DFT results

| Formula | Theory | RA product [fΩ m²] |
|---|---|---|
| O-doped Cu Σ5(210) GB (loose-site substitution + tight-site vacancy) | r2SCAN (CP2K, on a learned potential's structure, mesh ang: 28, transmission mesh ang: 130) | 1.248 |
| Mo Σ11(113) GB + S (interstitial, site 2) | r2SCAN (our DFT code, on a learned potential's structure, cutoff ev: 600, lead ang: 30, mesh ang: 28, transmission mesh ang: 130) | 1.030 |
| Σ = 5 (100) twist boundary in Cu | LDA (CP2K, on a learned potential's structure, mesh ang: 28, transmission mesh ang: 130) | 0.157 |
| O-decorated (10-12) grain boundary of Ru (interstitial site no. 1) | r2SCAN (our DFT code, on a learned potential's structure, mesh ang: 28, transmission mesh ang: 130) | 0.718 |
| Σ11(332) grain boundary in Mo with a vacancy at the tight site | r2SCAN (our DFT code, on a learned potential's structure, lead ang: 30, mesh ang: 28, transmission mesh ang: 130) | 0.822 |
| C-decorated (11-22) grain boundary of Ru (interstitial site no. 1) | LDA (CP2K, on a learned potential's structure) | 0.427 |
| S-doped Cu Σ19(331) grain boundary (large-volume substitutional site) | LDA (SIESTA, on a learned potential's structure, single-ζ) | 0.948 |
| Σ5(310) molybdenum grain boundary with oxygen segregated to interstitial site 1 and carbon to both interstitial site 3 and the tight substitutional site | LDA (CP2K, on a learned potential's structure, mesh ang: 28, transmission mesh ang: 130) | 2.344 |
| (10-11) grain boundary of ruthenium | LDA (CP2K, unrelaxed, basis: double-ζ polarised, grid ry: 600, mesh ang: 24, reach ang: 12, transmission mesh ang: 130) | 0.285 |
| C-doped Cu Σ5(100) twist GB (interstitial site 1) | r2SCAN (CP2K, on a learned potential's structure, mesh ang: 28, transmission mesh ang: 130) | 0.491 |
| Mo Σ3(110) twist GB with C_i at site 1 | LDA (CP2K, on a learned potential's structure, grid ry: 600, mesh ang: 28, transmission mesh ang: 130) | 1.388 |